Q: What does PET-OMat-S (machine-learned potential) give for intermetallic NiAu$_{2}$CuSn$_{2}$ (space group Immm)?
A: The lowest optical phonon at the zone centre (negative if imaginary) is 47.50 cm⁻¹.

Q: What does r²SCAN give for intermetallic Mg$_{2}$Ta$_{2}$Ti (space group I4/mmm)?
A: The density of states within about 0.2 eV of the Fermi level is 0.801 states/eV per atom.

Task: estimate the r²SCAN result for intermetallic Mg$_{4}$NiRh (space group Cmmm) (under biaxial strain of -1% in the (010) plane) (remark: without LO-TO splitting).
Answer: highest zone-center phonon frequency 321 cm-1

Q: What does HSE give for Hf2TaCN (space group R3m)?
A: The calculated band gap is 0.0 eV.